Computed values

[r²SCAN] orthorhombic Pd3CuAu2 (space group Cmmm, No. 65): absorptive part ε_2 of the interband dielectric function averaged from 800 to 2500 nm = 27